First-principles data

We ran r2SCAN on HSE06 geometries on a silver interstitial defect in beta-Si3N4 [P6_3/m] (Q = -2, S = 1/2, point group ~Cs) (remark: this charge is never the stable one) and found that its sum of Ag atomic spin populations is 0.14 electrons, its sum of N atomic spin populations is 0.36 electrons and its sum of Si atomic spin populations is 0.51 electrons. When rhodium incorporated on the magnesium sublattice in rutile MgF2 is calculated with DD-RSH-CAM (remark: less sure for a partly filled d or f shell; the host's gap may be too wide), the E(0/+1) - E_VBM is 7.47 eV, the E_CBM - E(0/+1) is 6.75 eV, the E(-1/0) - E_VBM is 9.59 eV and the E_CBM - E(-1/0) is 4.63 eV. We ran r2SCAN ΔSCF on r2SCAN+rVV10 geometries on an In atom (in C2H6In; bonded to 2 C, and to 2 O of the surface) of the adsorbed product of the step O-H* + InMe3 → O-InMe2* + CH4 on TiN(111) slab capped by a complete O plane in place of the next N plane, with one O–H bond per three capping O atoms (coverage 1.08 × 10¹⁴ cm⁻²) (remark: not checked against measurements; an idealized termination; the product may have lower forms) and found that its work-function-corrected In 3d5/2 core-level shift relative to In bonded to 3 C in gaseous InMe3 (adsorbate-free surface Φ added) is -1.78 eV, its initial-state part of the In 3d5/2 shift (relative to In bonded to 3 C in gaseous InMe3, after adding the adsorbate-free surface's work function) is 0.12 eV and its final-state (screening) part of the In 3d5/2 shift (relative to In bonded to 3 C in gaseous InMe3, after adding the adsorbate-free surface's work function) is -1.90 eV. We ran HSE06 ΔSCF on r2SCAN+rVV10 geometries on an N atom (bonded to 2 C and Hf; N-C 1.45 Å, N-Hf 2.07 Å; one of 2 alike) of intact adsorbed Hf(NMe2)4 on hydroxylated (-111) facet of m-HfO2 bearing 2.3 terminal and 2.3 bridging OH groups plus 2.3 adsorbed H2O per nm² (coverage 0.76 × 10¹⁴ cm⁻²) (remark: not checked against measurements; at best metastable, as a reacted form is lower; a bond of the surface opens) and found that its N 1s binding energy shift relative to N bonded to 2 C and one Hf in gas-phase TDMAH is -0.79 eV. When strontium incorporated on the aluminum sublattice in Al4Sb3As [P-43m] (alloy with an ordered atomic arrangement) is calculated with DD-RSH-CAM (remark: spin-orbit coupling matters here, and is left out; this method missed its lab check), the E(-1/0) - E_VBM is 0.48 eV and the E_CBM - E(-1/0) is 0.99 eV. When a C atom (in C7H18NSi, which has no bond to the surface; bonded to 3 H and Si; C-Si 1.86 Å) of reacted trimethyl(pyrrolidino)silane (turned into C7H18NSi (with H from the slab, with no bond to the surface)) on (001)-oriented anatase TiO2 after surface hydroxylation (4.7 × 10¹⁴ terminal OH groups/cm²) (coverage 0.78 × 10¹⁴ cm⁻²) is calculated with r2SCAN ΔSCF on r2SCAN+rVV10 geometries (remark: not checked against measurements; the real surface's full reconstruction is left out; other products may be lower), the core-level C 1s binding-energy shift (relative to C bonded to 3 H and Si in gaseous SiMe3(NC4H8)) is 1.46 eV, the initial-state part of the C 1s shift (relative to C bonded to 3 H and Si in gaseous SiMe3(NC4H8)) is 2.21 eV and the final-state (screening) part of the C 1s shift (relative to C bonded to 3 H and Si in gaseous SiMe3(NC4H8)) is -0.75 eV. When the reaction O-H* + InMe3 → O-InMe2* + CH4 (first ligand exchange) on bixbyite Y2O3(111) ALD starting surface with 3.1 bridging hydroxyls (OH) per nm² (1.94 nm² simulation cell) is calculated with HSE06-D3(BJ)//r2SCAN+rVV10 (remark: not checked against measurements), the binding energy before reaction (negative if bound) is -2.07 eV, the overall reaction energy, from separated reactants to separated products is -1.64 eV, the E(adsorbed products) − E(separated reactants), before desorption is -1.89 eV and the desorption energy of the volatile product is 0.25 eV. When randomly placed Zr atoms on Cu sites in Cu [Fm-3m] (5.8 per 100 lattice sites) is calculated with DFT-PBEsol, the root-mean-square displacement of atoms from their ideal lattice positions is 0.13 angstrom and the largest eigenvalue of the strain tensor relative to the volume-matched perfect crystal, in any cell, accurate to within 2 points is 0.5 %. When manganese interfacial diffusion at the coincidence-lattice interface of Cu(111) against Ta-terminated WC-type TaN(0001) (4:3 surface unit cells, twist angle 30°, in-plane strain in TaN of -0.6% and -0.6%) is calculated with DFT (r2SCAN) (remark: this method missed its lab check; an idealized interface), the Q ∥ [-101] (incl. any defect formation) is 1.20 eV, the Q ∥ [1-21] (incl. any defect formation) is 1.20 eV, the minimum activation energy over directions, referenced to bulk diffusion is -0.69 eV and the activation enthalpy of s·δ·D_gb relative to volume diffusion, lowest-energy direction is -0.70 eV. When gaseous BMe2(NHMe) (name: dimethyl(methylamino)borane) is calculated with G0W0@ωB97X-D3(BJ)//ωB97X-D3(BJ), the electron binding energy of occupied level 1, numbered downward from the highest with degenerate levels taken together is 9.9 eV, the electron binding energy of occupied level 2, numbered downward from the highest with degenerate levels taken together is 10.9 eV, the electron binding energy of occupied level 3, numbered downward from the highest with degenerate levels taken together is 12.3 eV, the electron binding energy of occupied level 4, numbered downward from the highest with degenerate levels taken together is 13.4 eV, the electron binding energy of occupied level 5, numbered downward from the highest with degenerate levels taken together is 13.7 eV and the electron binding energy of occupied level 6, numbered downward from the highest with degenerate levels taken together is 14.0 eV. We ran hybrid DFT (HSE06) on an O vacancy near the interface of HfO2 on SiO2 on Si(001) (d = 0.8 Å into a-SiO2 from the second SiO2–HfO2 interface (#3), site coordinated by 2 Hf and 1 Si) (remark: one site in one model; shallow levels aren't counted; the defect moves or rebonds away from this site) and found that its stable charge q for E_V ≤ E_F ≤ E_C of Si is 0.00 e. We ran rev-vdW-DF2 on adsorbed Si3H8 → adsorbed SiH3SiH2SiH2 + adsorbed H on Co/Si-terminated CoSi(100) bearing 1.3 iPr-amd ligands per nm² (1.56 nm² cell, iPr-amd: N,N'-diisopropylacetamidinate) (remark: this method missed its lab check on clean surfaces' barriers; an adsorbate has partly split; an adsorbed state may be short-lived; it may split as it lands; no saddle, as the path falls straight to the products) and found that its top of the proposed energy profile, referenced to the adsorbed reactant is 0.23 eV. When a pair made of boron incorporated on the silicon sublattice and fluorine incorporated on the oxygen sublattice in HfSiO4 [I4_1/amd] (charge -1, spin 1/2, about Cs symmetry, nucleus: F with 2 Hf at 2.06 to 2.18 Å, part of the defect, 2.64 Å from the atom with the most spin) is calculated with PBEsol on HSE06 geometries (remark: this charge is never the stable one; in a test radical the isotropic part was over 25% off the all-electron value), the ¹⁹F isotropic hfc constant is -1.94 MHz and the anisotropic hf coupling A_aniso of ¹⁹F (A∥ = A_iso + 2A_aniso) is 1.47 MHz. We ran r2SCAN+rVV10 on the etch step *Al + *OH + HCl(g) + H2O(g) → *Al-Cl + H2O(g) + H2O(g) (HCl turning OH into H2O, with H2O as the proton's relay) on AlN(10-10), with one OH on each top Al and one H on each top N (0.93 nm² cell) (remark: the saddle covers only a later part of the step; the surface is metastable, as it has a lower form) and found that its zero-point correction to the activation barrier (from an intermediate) is 0.03 eV and its ZPE correction to the transition-state energy relative to the separated reactants is 0.23 eV. When the reaction HI* → H* + I* on Ir(111) precovered with 7.8 Cl per nm² (1.03 nm² cell) is calculated with optB88-vdW//rev-vdW-DF2 (remark: the same calculation in rev-vdW-DF2 missed its lab check on clean surfaces' barriers; the search may have missed a lower arrangement of the layer; any barrier to entering the layer is left out), the apparent activation barrier, referenced to the gas-phase reactant is -0.19 eV. When inward hopping of S at the Ti (0001) facet (1.9 S/nm², most stable site at depth ≤ 2.15 Å → most stable site at 2.15–4.3 Å depth) is calculated with RPBE + harmonic transition-state theory on rescaled rev-vdW-DF2 geometries and vibrations (remark: not checked against measurements; magnetic, but relaxed without spin), the log₁₀[k(200 °C)/s⁻¹] is -1.7, the log₁₀[k(300 °C)/s⁻¹] is 0.8 and the log₁₀[k(400 °C)/s⁻¹] is 2.6.